DFT results

Crystal  Symmetry  Case  experiment  Method  Remark  Result
MgZnGe2P4  I-4  -  -  r2SCAN+SOC  -  CBM effective mass 0.23 m₀
LiTaPtZn  F-43m  -  -  HSE12s  -  theoretical direct band gap 1.757 eV
CaGe2Zn2  I4/mmm  -  -  PET-MAD-S 1.6 (machine-learned potential)  -  ΔHf -0.4 eV/atom
TiIrRhPt  Pmmm  +3% uniaxial strain along [100], other dimensions held  -  GGA-PBEsol  -  wavenumber of the lowest-lying optical phonon at the Brillouin zone centre (negative if imaginary) 119.4 cm-1
In4Al2PAs5  P3m1  -  -  PBEsol+D3(BJ)  -  ΔHf -0.2 eV/atom
ScIn3O6  R3  -  -  r²SCAN  -  ΔHf -2.3 eV/atom
Ti2Nb3Fe  R-3m  -  -  r²SCAN  -  theoretical band gap 0.0 eV
CuO  P42/mmc  uniaxial strain ε = +2.4% along [001]  -  OFR2  -  theoretical band gap 0.0 eV
MgSeO4  Pmn21  -  MgSeO4 (phase not stated): formation enthalpy = -968.51 kJ/mol (298 K)  r²SCAN  -  ΔHf -1.5 eV/atom
YMn2GeSi  I4mm  -  -  HSE  doubtful  ΔHf -0.6 eV/atom
BeCd3TeS3  R3m  -  -  GGA-PBEsol  -  Hill shear modulus 21.73 GPa; E_VRH 58.22 GPa; c11 90.45 GPa; c12 42.76 GPa; c13 43.16 GPa
Ba3Ca2Bi2O2  P-4m2  -  -  HSE  -  average volume per atom 31 A^3/atom